DFT results

compound	method	remark	reaction barrier measured from the adsorbed reactant [eV]	transition-state energy relative to the gas-phase reactant [eV]
formation of cyclo[CH<sub>2</sub>CH<sub>2</sub>CHCHCH]* and H* from cyclo[CH<sub>2</sub>CH<sub>2</sub>CH<sub>2</sub>CHCH]* on the Cu(111) facet	r2SCAN+rVV10//rev-vdW-DF2	the same calculation in rev-vdW-DF2 missed its lab check	1.10	0.26